DFT results

HSE06 on r2SCAN+rVV10 geometries gives nonpolar layered hexagonal GaN in which the layers are held flat and scandium substitutes for 16.7% of the cations by filling neighboring basal layers in sequence (Ga40Sc8N48 supercell, zero stress) (remark: this method missed its lab check) a computed band gap (counting any defect levels) of 2.5 eV.

B3LYP-D4/C-PCM gives the attack of aqueous F⁻, accompanied by NH4⁺, that breaks the Si–Si bond of the Si cluster model SiH2(SiH3)-SiH3 (associative reaction path, 1 M etchant as a preformed complex, 3 added explicit waters) (remark: this method missed its lab check) a Gibbs energy rise at 25 °C (between the two points that set ωB97M-V's barrier) of 125.2 kJ/mol.

r²SCAN gives an O atom (bonded to 2 In, 1 Ga and 1 Zn; 3.99 Å from the defect) at an O vacancy holding one H (charge -1; as H on metal; the missing O was bonded to 2 In and 1 Zn; nearest metals In at 1.7 Å, In at 2.1 Å, Zn at 2.1 Å, In at 3.4 Å and In at 3.5 Å) in amorphous InGaZnO_x (In/Ga/Zn molar ratio 4/2/3) (remark: not checked against measurements; a learned potential made the glass; metals trap two of the electrons, and in HSE06 such forms are almost never as stable as charge +1; without the cell's charged background, about 0.2 eV higher per unit of positive charge; with the core hole its sign may differ) an initial-state O 1s binding-energy shift (relative to its element's mean in the defect-free film) of 0.77 eV and an initial-state O 1s binding-energy shift (relative to the same atom without the defect) of 0.04 eV.

detailed balance with unit sticking on optB88-vdW//rev-vdW-DF2 gives O3/Ru(10-15) (remark: the same calculation in rev-vdW-DF2 missed its lab check on binding energies; some starts fell apart, so it may be short-lived) a log10 of the desorption rate constant in s⁻¹ (200 °C) of -27.0, a log10 of the desorption rate constant in s⁻¹ (300 °C) of -19.5 and a log10 of the desorption rate constant in s⁻¹ (400 °C) of -14.3.

HSE06-D3(BJ)//r2SCAN+rVV10 predicts that the reaction MoO2Cl2 → MoO2Cl* + Cl* at a full inhibitor layer of aniline (bound by aniline + OH* → C6H6N* + H2O; 4.3 per nm²) on OH-terminated amorphous InGaZnO4 (6.9 OH nm⁻²) (1.16 nm² periodic slab model) (remark: not checked against measurements; an unconfirmed saddle; one patch of a glass that a learned potential made; the slab has a lower form) has a transition-state energy (relative to the separated reactants) of -0.06 eV and an activation barrier (from the adsorbed state) of 0.67 eV.

harmonic transition-state theory on r2SCAN+rVV10//rev-vdW-DF2 gives the dissociation of adsorbed CH3Br into adsorbed CH3 and Br on the N/Ti-terminated TiN(100) surface (remark: the same calculation in rev-vdW-DF2 missed its lab check on barriers) a log10 of the forward rate constant in s⁻¹ (200 °C) of 12.6, a log10 of the forward rate constant in s⁻¹ (300 °C) of 12.8, a log10 of the forward rate constant in s⁻¹ (400 °C) of 12.9, a log10 of the backward rate constant in s⁻¹ (300 °C, per site at unit coverages) of -4.2 and a log10 of the reaction probability per collision from the gas (300 °C) of 0.0.

r2SCAN+rVV10 predicts that a full inhibitor layer of CF3COOH (bound by CF3COOH + OH* → C2O2F3* + H2O) on methylated amorphous SiO2 as a model for SiOCH, with 2.8 Si–CH3 nm⁻² and 1.4 OH nm⁻² (supercell area 1.45 nm², surface density 0.7 molecules per nm²) (remark: another form might fill its gaps; one patch of a glass that a learned potential made; the slab may have a lower form; this layer may not form) has a mean length of the O-Si bonds to the surface of 1.68 Å, a mean Bader charge of a molecule's largest adsorbed fragment of -0.87 e and a change in the cell's dipole moment from the uninhibited surface (positive if its positive end points outward) of -0.13 e Å.

LAK on r2SCAN geometries gives an O atom (bonded to 2 Ga and 2 Zn; 2.76 Å from the defect) at an O vacancy holding two H (charge +2; as one H on metal and a hydroxyl; the missing O was bonded to 1 Ga and 3 Zn; nearest metals Ga at 1.7 Å, Zn at 2.0 Å, Zn at 2.1 Å, Zn at 2.4 Å and Ga at 3.3 Å) in amorphous InGaZnO_x (In/Ga/Zn molar ratio 1/3/6) (remark: such values missed their lab check; a learned potential made the glass; includes a lasting rearrangement of the glass; the sign means little, as η is near 1) a quadrupole coupling C_Q of ¹⁷O of 2.93 MHz.

r2SCAN with HSE06 band edges predicts that Se on O's site in wurtzite ZnO (P63mc) (in the growth that favours it most, with chemical potentials relative to the elements of -1.7 eV for Se and -3.28 eV for O) (remark: not checked against measurements) has a formation energy with Fermi level at valence band top (charge +2) of 0.74 eV, a formation energy with Fermi level at valence band top (charge 0) of 1.29 eV and a formation energy with Fermi level in mid gap of 1.29 eV.

rev-vdW-DF2//PBE0-D3(BJ) predicts that the gas-phase reaction Zn(N(CH3)2)(C2H5) → ZnH(N(CH3)2) + C2H4 (remark: not checked against measurements) has a reaction enthalpy at 298 K of 96.4 kJ/mol.

HSE06-D3(BJ)//r2SCAN+rVV10 predicts that the reaction SiH2(g) → SiH2* (addition to dangling bonds; the Si atom bridges the two sites) at two neighbouring atoms of a step's edge (bare C and bare C) on otherwise hydrogen-covered (0001) face of 4H-SiC with bilayer steps (2.62 nm² simulation cell) (remark: not checked against measurements; a structure isn't fully relaxed) has a reaction energy (from the separated reactants to the product) of -4.46 eV.

PBE0-D3(BJ)//ωB97X-D3(BJ) gives the dissociation of an isolated MoOF3 molecule into MoOF2 and F⁻ upon capture of a free electron (remark: not checked against measurements) a thermochemical threshold energy at 0 K of 1.34 eV.

a mean-field microkinetic model on r2SCAN+rVV10//rev-vdW-DF2 (worse than guessing on published processes) predicts that thermal ALD, film: Mo3Si, starting surface: Mo3Si(110), Si-terminated, pulse sequence: MoF6, Si2H6 (doses: 10 Pa for 2 s then 100 Pa for 10 s, with 5 s purges) (remark: this model missed its lab check; some by-products' volatility is assumed; saturation is unsure, as dense layers rebuild the surface; no growth of Mo3Si; that may be false, as this functional puts deposition too far uphill) has a net Mo growth per cycle (100 °C) of 0.081 atoms/nm² and a net Si growth per cycle (100 °C) of 0.16 atoms/nm².

PBEsol predicts that the band of the O-H stretch of hydrogen-bonded OH bonded to two Hf (one mode per cell) at the reacting site after the step O-H* + HfCl4 → O-HfCl3* + HCl on hydroxyl-terminated monoclinic HfO2(-111) with 2.3 terminal and 2.3 bridged OH per nm² (slab model with a cell area of 1.3 nm²) (remark: not checked against measurements; the product may have lower forms) has an infrared intensity (per cell, field normal to the surface) of 35 km/mol.

optB88-vdW//rev-vdW-DF2 gives the reaction TiCl3* → TiCl2* + Cl* on Si/Ti-terminated C54-TiSi2(131) (axes a < b < c) (remark: this method puts whole depositions too far uphill) a reaction energy (each species adsorbed separately) of -0.17 eV.

r2SCAN-D4//ωB97X-D3(BJ) predicts that gaseous CuI (name: copper monoiodide) (remark: includes a large, rough spin-orbit shift) has a vertical ionization energy of 8.72 eV.

r2SCAN+rVV10 predicts that a free-standing (001) slab of tetragonal (P42/nmc) ZrO2 with 7 cation layers (bare slab, Miller indices for a 3.6 × 3.6 × 5.2 Å cell) (remark: not checked against measurements) has a mean bond length of O bound to 2 cations (at the surface) of 2.03 Å, a mean Bader charge of O bound to 2 cations (at the surface) of -1.27 e, a mean bond length of O bound to 4 cations (at the surface) of 2.25 Å and a mean Bader charge of O bound to 4 cations (at the surface) of -1.34 e.

r²SCAN gives an O atom (neighbours Zn at 2.08 Å (which has 5 O), Zn at 2.09 Å (5 O), In at 2.10 Å (5 O), In at 2.12 Å (5 O)) in a-InZnO (In:Zn = 1:3) (sample 2, generated by quenching, no defect introduced) (remark: not checked against measurements; a learned potential made the glass) an initial-state O 1s binding-energy shift (relative to its element's mean in the defect-free film) of -0.34 eV.

LDA gives Mg-doped wurtzite ZnO with Mg on 50% of cation sites ((0001)-oriented film at 0% biaxial strain, single Zn24Mg24O48 special quasirandom structure, monodomain) (remark: the same calculation in r2SCAN+rVV10 missed its lab check) a piezoelectric constant d33,f of a clamped film (along its normal) of 8.31 pm/V.

scalar-relativistic r2SCAN predicts that an isolated pair of neutral As and Rb atoms (lowest electronic state found, head-on collision, by centre-of-mass energy) (remark: not checked against measurements) has a distance of closest approach (at 1000 eV) of 0.615 Å and a distance of closest approach (at 3000 eV) of 0.4305 Å.

r2SCAN with HSE06 band edges predicts that a Ta interstitial in boron carbide (Cm) (remark: a lower state may be missing; spin-orbit coupling matters here, and is left out; less sure for a partly filled d or f shell; an unsure finite-size correction; the host's gap may be too narrow) has a transition level above valence band (+3/+1) of 1.02 eV and a transition level below conduction band (+3/+1) of 2.78 eV.

transition-state theory on RPBE//r2SCAN+rVV10 predicts that the reaction SiH3* → SiH2* + H* (decomposition of an adsorbed fragment; the group's H moves to a surface Si atom that is three or more bonds from its site, and its Si atom bonds to a surface Si atom that is two bonds from its site) at the two atoms of one dimer (Si-SiH3 and Si-H) on otherwise clean silicon (001)-(2×1) surface (2.36 nm² simulation cell) (remark: r2SCAN+rVV10 missed its lab check on barriers; a bare dimer is flat rather than buckled in some state; a spin crossing wasn't calculated) has a log10 of the rate constant of crossing the barrier in s⁻¹ (400 °C) of 3.9, a log10 of the rate constant of crossing the barrier in s⁻¹ (600 °C) of 5.9, a log10 of the rate constant of crossing the barrier in s⁻¹ (800 °C) of 7.1 and a log10 of the rate constant of crossing the barrier in s⁻¹ (1000 °C) of 8.0.

HSE06 on r2SCAN geometries gives an O atom (neighbours In at 2.11 Å (which has 5 O), In at 2.15 Å (5 O), In at 2.19 Å (6 O); 2.65 Å from the defect) at an O vacancy holding one H (charge 0; as H on metal; the missing O was bonded to 3 In and 1 Zn; nearest metals In at 1.9 Å, Ga at 1.9 Å, In at 2.5 Å, In at 3.0 Å and Zn at 3.0 Å) in amorphous InGaZnO_x (In/Ga/Zn molar ratio 4/1/1) (remark: not checked against measurements; a learned potential made the glass; the structure isn't a minimum in HSE06; it may ionize in a larger cell; this form is never the stable one in HSE06) an isotropic ¹⁷O hyperfine coupling of -34.9 MHz, a principal ¹⁷O hyperfine value (smallest in size) of -21.1 MHz, a principal ¹⁷O hyperfine value (middle in size) of -21.4 MHz and a principal ¹⁷O hyperfine value (largest in size) of -62.3 MHz.

r²SCAN predicts that Ta,N-codoped polar orthorhombic ZrO2 (Pca2₁) with Ta on 12.5% of cation sites and N on 6.25% of anion sites (zero external stress, one Zr28Ta4O60N4 SQS supercell, one domain, index 1 for the long axis and 3 for the polar axis, pointing along P relative to fluorite) (remark: not checked against measurements) has a piezoelectric constant d33 of -1.1 pm/V, a piezoelectric constant d31 of -5.5 pm/V, a piezoelectric constant d32 of -2.9 pm/V, a piezoelectric constant d15 of -5.1 pm/V, a piezoelectric constant d24 of 9.6 pm/V and a piezoelectric constant d33,f of a clamped film (along c) of -3.45 pm/V.